DFT results

With PBEsol, we obtain for Sn$_{4}$Au$_{2}$NiPd (No. 164) a formation energy of -0.33 eV per atom. With PBE, we obtain for SnSiGe$_{2}$ (No. 115) a formation energy of 0.07 eV per atom. With TPSS, we obtain for Cu$_{4}$TlS$_{3}$ (No. 123) (remark: doubtful: it includes the strain energy of another functional's geometry) a formation energy of -0.16 eV per atom. Calculations on PtSi$_{3}$P$_{2}$ (No. 1) with r²SCAN yield a formation energy of -0.46 eV per atom. Calculations on PZT 50/50 (No. 38) with PBE (remark: doubtful: it includes the strain energy of another functional's geometry) yield a formation energy of -2.39 eV per atom. With MACE-MPA-0 (machine-learned potential), we obtain for tetragonal GeGaInSe4 (I-4m2) a formation energy of -0.28 eV per atom. Calculations on Cu$_{3}$AgNi$_{2}$ (No. 6) with LDA yield a formation energy of 0.09 eV per atom. With r²SCAN, we obtain for Hf$_{2}$GeSiS$_{2}$ (No. 115) a formation energy of -1.23 eV per atom.